DFT results

- antiperovskite Li3SH: GGA-PBEsol calculated smallest direct gap 4.531 eV
- AuGeAs (space group R3m, rhombohedral): evGW0@r²SCAN calculated smallest direct gap 2.044 eV
- Sc4SSeTe4 (space group Pm, monoclinic): DFT-LDA calculated smallest direct gap 0.419 eV
- rock-salt ZnO, under +3.6% shear between [110] and [001]: GGA-PBEsol calculated smallest direct gap 2.171 eV; vs measured: unstrained ZnO (P63mc): band gap 3.37 eV (300 K)
- Y2SiMoO8 (space group I-4, tetragonal), +1.2% (001) biaxial strain: r²SCAN+D3(BJ)-ATM calculated smallest direct gap 2.779 eV
- TiSnO4 (space group Cmmm, orthorhombic), keeping the HfSnO4 lattice: HSE06 hybrid DFT calculated smallest direct gap 2.963 eV
- SeS2 (space group C2, monoclinic), +0.5% uniaxial strain parallel to [010]: BEEF-vdW (remark: doubtful: it relaxed to a cell whose proportions differ from the given one's by over 8%) calculated smallest direct gap 2.137 eV
- SnGeSiO6 (space group P312, trigonal), -1.5% (0001) biaxial strain: DD-r²SCANH calculated smallest direct gap 6.116 eV
- CdZn4S4Te (space group R3m, rhombohedral), keeping the MgZn4S4Te lattice: GGA-PBEsol (remark: doubtful: the gap is so narrow that the bands may be crossed or inverted) calculated smallest direct gap 0.093 eV
- LuHBr2 (space group P63/mmc, hexagonal): DFT-LDA calculated smallest direct gap 3.268 eV
- Ca4SSe3 (space group Cmmm, orthorhombic): DD-RSH-CAM calculated smallest direct gap 3.674 eV
- Sr2Ca2IBr7 (space group Cm, monoclinic): DD-r²SCANH calculated smallest direct gap 6.873 eV
- MoN2 (space group P-6m2, hexagonal), at p = 8 GPa: vdW-DF-cx calculated smallest direct gap 1.422 eV
- CuInTe2 (space group I-42d, tetragonal): HISS calculated smallest direct gap 1.486 eV; vs measured: band gap 0.95 eV (chalcopyrite, 298 K)
- Ba6Se3TeS2 (space group C2/m, monoclinic): r²SCAN0 calculated smallest direct gap 3.556 eV
- Mg2Sn2Se3Te (space group Cm), -3% biaxial strain in the (100) plane: HSE06 hybrid DFT calculated smallest direct gap 1.089 eV